PET-OMat-S (machine-learned potential) predicts that ordered Sn0.5Ge0.5 [Pmma, No. 51] has a volume of 30.1 Å³/atom. r²SCAN+D3(BJ) predicts that substitutional P on the O site (site 1 of 4) in Hf3SnO8 [P2, No. 3] (1-in-16 replacement) (remark: doubtful: it includes the strain energy of another functional's geometry) has a ΔE_sub of 9.07 eV. DFT (r2SCAN) predicts that PdAgTl2Cl6 [I4/m, No. 87] has an electronic density of states near the Fermi level (within about 0.4 eV) of 0.228 states/eV per atom. DFT-PBEsol gives a (100)-oriented LaIrRhAs2 surface [P4/nmm, No. 129] (6.5-Å-thick slab) a surface energy of 1.27 J m⁻². hybrid DFT (HSE06) predicts that a (010)-oriented ordered Mg0.5Cd0.25Zn0.25S surface [Cm, No. 8] (4.0-Å-thick slab) has a theoretical lowest direct bandgap of 4.187 eV. hybrid DFT (HSE06) gives a (101)-oriented Rh5Cu surface [P4/mmm, No. 123] (5.2-Å-thick slab) an electronic density of states near the Fermi level (within about 0.2 eV) of 0.889 states/eV per atom. hybrid DFT (HSE06) gives InGaAl4Sb6 [Pm, No. 6] a theoretical max. energy gap near E_F of 1.362 eV and a theoretical energy gap between occupied and unoccupied states of 1.362 eV. HISS predicts that P substituting for Se in Sc3Bi2Se [C2/m] (1 in 6) has an electronic density of states near the Fermi level (within about 0.4 eV) of 0.298 states/eV per atom. DFT-PBEsol gives Zr8N2O [C2/m, No. 12] an electronic density of states near the Fermi level (within about 0.4 eV) of 0.631 states/eV per atom. DFT (LDA) predicts that the (11-20) surface of Al2B2P3Sb [R3m] (3.7 Å film) has an EA of 4.31 eV. DFT-PBEsol gives the (100) surface of RbAgI2 [I-4m2] (6.7 Å film) (remark: doubtful: the cell's symmetry or starting geometry may have kept it from a lower structure) an ionization potential of 4.59 eV. DFT-PBEsol gives substitutional vanadium on the Hg site (site 2 of 4) in ordered HgS0.125Te0.875 [Fmm2, No. 42] (1-in-16 replacement) (remark: doubtful: the moment doesn't fit the electron count, so bands are partly filled on this k-mesh) a net μ_spin per cell of 2.802 μB and a largest atomic spin magnetic moment of 2.229 μB. vdW-DF3-opt1 predicts that the (100) surface of Mg2InBi [Pmmn] (10.6 Å film) (remark: doubtful: the cells may differ in a second way, such as a distortion that only some of them made, so their differences needn't come from the stated change) has an electronic density of states near the Fermi level (within about 0.2 eV) of 0.428 states/eV per atom. rMS-RPBEl gives La2Pt6PdB [R-3m, No. 166] an electronic density of states near the Fermi level (within about 0.4 eV) of 0.538 states/eV per atom. r²SCAN+rVV10 predicts that MnPd5 [C2/m] (remark: not the ground state) has a volume of 14.7 Å³/atom. hybrid DFT (HSE06) gives substitutional Ga on the Ge site (site 1 of 2) in Hf3Ge3N8 [C2, No. 5] (1-in-6 replacement) a theoretical max. energy gap near E_F of 2.419 eV, a theoretical energy gap between occupied and unoccupied states of 0.309 eV, a net μ_spin per cell of 1 μB and a largest atomic spin magnetic moment of 0.257 μB.